Q: What does r2SCAN molecular dynamics give for the recoil ejection of F from the surface of F-modified (100) Si (2×1 reconstruction, starting termination of one H per dimer atom, 5.1 F-for-H substitutions per nm²) (kick along the outward normal to the F atom, which has 1 F-Si bond to the surface and is outermost, 1.18 nm² cell at 0 K, one trajectory after a recoil of 6.846 eV)?
A: The height gained by the fluorine atom after 6.76 fs is 0.53 Å, the height gained by the fluorine atom after 14.92 fs is 1.06 Å, the height gained by the fluorine atom after 23.92 fs is 1.52 Å, the height gained by the fluorine atom after 35.92 fs is 2.00 Å and the height gained by the fluorine atom after 52.42 fs is 2.53 Å.